Relaxed structures from a DFT study of the gas-phase protolysis Ir(EtCp)(CO)2 + N2H4 → Ir(NH2NH)(CO)2 + EtCpH; EtCpH: 1-ethylcyclopentadiene

They can include metastable forms and fragments. Learned potentials proposed many of the starting structures.

The products' complex (9 C, 13 H, 1 Ir, 2 N and 2 O atoms, singlet), relaxed in ωB97X-D3(BJ):
27
pbc="F F F"
Ir -0.896 -1.834 0.233
C -0.176 3.507 -1.574
H -0.52 4.551 -1.629
H 0.84 3.463 -1.997
H -0.835 2.9 -2.214
C -0.197 3.002 -0.134
H 0.42 3.656 0.51
H -1.222 3.074 0.273
C 0.267 1.586 0.04
C 0.311 0.922 1.398
H 1.105 1.378 2.019
C 0.682 -0.517 1.087
H 1.187 -1.159 1.81
C 0.929 -0.605 -0.293
H 1.555 -1.369 -0.756
C 0.638 0.703 -0.911
H 0.69 0.893 -1.984
C -2.05 -0.366 0.023
O -2.769 0.525 -0.079
C -2.144 -2.952 -0.65
O -2.885 -3.604 -1.227
N 1.62 -3.363 0.924
H 2.108 -3.851 0.177
H 1.845 -3.84 1.792
N 0.217 -3.406 0.716
H -0.63 1.049 1.96
H -0.091 -4.341 0.483

The products' complex (9 C, 13 H, 1 Ir, 2 N and 2 O atoms, singlet), relaxed in ωB97X-D3(BJ):
27
pbc="F F F"
Ir 1.41 2.069 -0.222
C -2.486 0.101 1.521
H -1.682 0.387 2.22
H -3.289 0.847 1.619
H -2.886 -0.872 1.849
C -1.975 0.037 0.085
H -2.809 -0.193 -0.602
H -1.6 1.028 -0.227
C -0.879 -0.962 -0.144
C -0.317 -1.83 0.731
H -0.596 -1.961 1.779
C 0.745 -2.596 0.048
H 1.349 -3.375 0.521
C 0.832 -2.189 -1.237
H 1.512 -2.575 -2
C -0.199 -1.12 -1.481
H -0.917 -1.417 -2.267
C 0.254 3.518 -0.123
O -0.469 4.405 -0.042
C 1.837 2.463 -2.002
O 2.112 2.649 -3.102
N 2.315 0.381 0.563
H 1.993 -0.54 0.272
H 3.293 0.375 0.823
N 1.511 1.06 1.538
H 0.694 0.473 1.693
H 0.245 -0.162 -1.812
